Computed values

RhCl2 adsorbed on Al/Rh-terminated RhAl(110) precovered with 6.9 Al(CH3) per nm², 1.01 nm² cell | rev-vdW-DF2 (remark: an adsorbed state may be short-lived; only a state on top of the layer, and a chemisorbed one may have been missed) | net QTAIM charge on the adsorbate -0.41 e | ΔΦ$_{ads}$ 2.02 eV | top harmonic vibrational frequency of the adsorbed species 350 cm-1
SiC in No. 216, substitutional Fe on the Si site at the Si-core 90° Shockley partial, Burgers vector 1/6⟨112⟩, line along ⟨110⟩, glide plane (111), core structure: glide set, with the double-period reconstruction, one defect per 12.3 Å of line | r2SCAN | nearest-neighbor distance of Fe at the dislocation core, charge state 0 1.91 Å | Löwdin Q(Fe), core site, charge state 0 1.15 e | m$_{Hirshfeld}$(Fe) at the dislocation core, q = 0 3.20 μ_B | distance of the lowest-energy site from the dislocation core centre, charge state 0 0.8 Å | percentage excess in Voronoi volume, in the pristine core, at its preferred site in charge state 0 11.7 %
perovskite BaZrO$_{3}$ with 1 substitutional Ba_Zr and 1 V_O in 8 formula units, most stable configuration found, fully relaxed, P1 symmetry, pseudocubic a ≤ b ≤ c | r2SCAN+rVV10 (remark: not checked against measurements; includes local shifts around the defects) | polar displacement parallel to a averaged over zirconium sites 0.108 Å | mean Zr polar displacement along the b axis 0.020 Å | average polar displacement of Zr along c 0.006 Å
Ga$_{2}$O$_{3}$ in the amorphous state, O atom (bonded to 3 Ga; 3.39 Å from the defect) at an O vacancy with one H 2.4 Å away (charge -1; as H on metal; the missing O was bonded to 4 Ga; the metals nearest to the vacant site are Ga at 1.2 Å, Ga at 1.5 Å, Ga at 3.2 Å, Ga at 3.4 Å and Ga at 3.4 Å) | HSE06 on r2SCAN geometries (remark: such values missed their lab check; a learned potential made the glass; metals trap two of the electrons) | ¹⁷O NMR quadrupolar coupling parameter C_Q 5.01 MHz
Al$_{3}$Hf in No. 139, Al-rich by 0.2 at.%, D0_22 phase | r2SCAN + transition-state theory with r2SCAN vibrations (remark: this method missed its lab check on diffusion in compounds; a lower path may exist) | E$_{a}$ of the formula-unit net-transport diffusivity (not tracer) at 300 °C, ∥ c 4.92 eV | base-10 logarithm of the formula-unit diffusion coefficient for net, non-tracer transport parallel to c, in cm²/s, at 100 °C -67.5 | base-10 logarithm of the formula-unit diffusion coefficient for net, non-tracer transport parallel to c, in cm²/s, at 300 °C -44.4 | base-10 logarithm of the formula-unit diffusion coefficient for net, non-tracer transport parallel to c, in cm²/s, at 400 °C -37.9 | frequency factor D$_{0}$ for net mass transport of complete formula units along [001], not tracer diffusion 0.08 cm²/s | ΔV* of the net-transport diffusivity of whole formula units (not tracer), along c 1.17 atomic volumes
P_Mo substitution at the coincidence-site-lattice interface between tetragonal MoSi$_{2}$(110) and β-Si$_{3}$N$_{4}$(0001), one solute atom per 0.53 nm², with Si$_{3}$N$_{4}$ strained 3.1% and 2.8% to fit a 3:1 surface-cell match at 29.9° rotation | PBEsol (remark: the same calculation in r2SCAN missed its lab check; an idealized interface, with no sites tried inside the Si3N4; the fracture surfaces are metastable) | Rice-Wang change in work of separation per solute atom, solute on the MoSi$_{2}$ fracture surface (negative if embrittling) 0.04 eV
Mo diffusion in bulk hcp Ru | RPBE (remark: the same calculation in r2SCAN missed its lab check) | activation energy of diffusion, E$_{a}$, with any defect formation energy included 4.90 eV
Si(111), with one H on each top Si atom, then modified (added HF: 2.6 per nm²), recoil ejection of Si2HF3 from the surface, kick along the outward normal to the group Si2HF3 as a whole, which has 2 Si-Si bonds to the surface and whose Si lies 2.96 Å below the highest atom, 1.15 nm² cell at 0 K | r2SCAN molecular dynamics (remark: this method missed its lab check on differences between elements' cohesive energies; a weaker kick already tears the group apart; the threshold for a recoil of one of its atoms alone could be quite different) | E$_{th}$ for recoil ejection 15.5 eV | threshold recoil energy as a multiple of the removal energy without relaxation 3.08
V_O near the HfO$_{2}$/Ge(001) interface, 0.4 Å into the amorphous HfO2 from interface 1, the upper (001) face of Ge against HfO2, at a site bonded to 2 Ge + 1 Hf | HSE06 (remark: one site in one model; one charge is only metastable; a nearby site is lower; a lower state of another sort isn't counted; includes a wider rearrangement of the stack; a lower structure may be missing; a broken-symmetry spin state; this method missed its lab check) | thermodynamic transition level ε(+2/0) relative to the Ge valence band maximum -0.15 eV | depth of the (+2/0) transition level below the Ge conduction band edge 0.82 eV | (+2/0) charge transition level above the VBM of amorphous HfO$_{2}$ 1.74 eV | trap level (+2/0) below E$_{C}$ of a-HfO$_{2}$ 3.82 eV
Ni(iPr-amd)2 adsorbed on Ni/Si-terminated NiSi(111) precovered with 7.8 Ni per nm², 1.54 nm² cell, iPr-amd: N,N'-diisopropylacetamidinate | rev-vdW-DF2 (remark: the surface itself rearranges; close to its periodic image, so may depend on the cell's size) | net QTAIM charge on the adsorbate -1.01 e | ΔΦ$_{ads}$ -1.56 eV | top harmonic vibrational frequency of the adsorbed species 3118 cm-1
alpha-Al$_{2}$O$_{3}$ in No. 167, vacancy–Hf complex (V$_{\mathrm{Al}}$–Hf$_{\mathrm{Al}}$), charge -3, spin 1/2, about C1 symmetry, nucleus: Al with 6 O at 1.85 to 2.01 Å, 3.62 Å from the atom with the most spin | DD-PBE0 on HSE06 geometries (remark: the isotropic part lacks core polarization) | isotropic ²⁷Al HFCC 28.7 MHz | ²⁷Al anisotropic hyperfine constant b (A∥ = a + 2b) 1.49 MHz
indium zinc oxide (amorphous, 2 In per 1 Zn), O atom (bonded to 4 In; 3.58 Å from the defect) at interstitial H (charge +1; as a hydroxyl; nearest metals In at 2.5 Å, In at 2.6 Å, Zn at 2.7 Å, In at 2.8 Å and Zn at 2.9 Å) | r2SCAN (remark: not checked against measurements; a learned potential made the glass; without the cell's charged background, about 0.2 eV higher per unit of positive charge; with the core hole its sign may differ) | initial-state O 1s core-level binding energy shift relative to the O average in the defect-free film 0.31 eV | change in the atom's initial-state O 1s binding energy on introducing the defect 0.05 eV
vacancy on the Ga site near the interface of SiO$_{2}$ on both polar surfaces of Al$_{0.25}$Ga$_{0.75}$N, d = 1.2 Å from interface 2 into Al$_{0.25}$Ga$_{0.75}$N, (000$\bar{1}$) N-face of Al$_{0.25}$Ga$_{0.75}$N abutting SiO$_{2}$, NN: 4 N | TASK (remark: one site in one model; the defect moves or rebonds away from this site; not converged with the cell's size; an unsure charge correction; the same calculation in HSE06 missed its lab check) | ε(-2/-3) − E$_{VBM}$, Al$_{0.25}$Ga$_{0.75}$N 1.76 eV
CH$_{3}$* on Co/Si-terminated CoSi(100) with Si* preadsorbed at 13.7 nm⁻², A = 1.17 nm² | rev-vdW-DF2 (remark: this method missed its lab check on clean surfaces) | adsorption energy ΔE$_{ads}$ (exothermic negative) -2.87 eV | E$_{ads}$ − E$_{ads}$(clean surface), positive if weaker -0.58 eV
SiCl$_{4}$* scission to SiCl$_{3}$* + Cl* on Si-terminated ZrSi$_{2}$ (021) (axis convention c < a < b) | harmonic transition-state theory on RPBE//rev-vdW-DF2 (remark: DFT didn't follow the whole path; the reactant is unbound in this method, so this means little) | log₁₀ of the forward rate constant k$_{f}$ (s⁻¹) at 200 °C 4.6 | log₁₀ of the forward rate constant k$_{f}$ (s⁻¹) at 300 °C 5.9 | log₁₀ of the forward rate constant k$_{f}$ (s⁻¹) at 400 °C 6.9
product complex of the gas-phase protolysis Rh(C2H4)2(acac) + HI → Rh(C2H4)2I + Hacac, singlet; Hacac: acetylacetone (enol), acac: acetylacetonate | ωB97X-D3(BJ) | entropy with respect to the infinitely separated reactants (298 K, 1 bar) -130.5 J/(mol K) | Hirshfeld partial charge summed over the first reactant's atoms 0.21 e